Computed values

- claudetite II (As2O3): r2SCAN+D4 enthalpy of formation -1.3 eV per atom; vs measured: formation enthalpy -313 kcal/mol for As4O6 (monoclinic, 298 K)
- zincblende BrCu: rev-vdW-DF2 enthalpy of formation -0.2 eV per atom; vs measured: formation enthalpy -104.3 kJ/mol (298 K)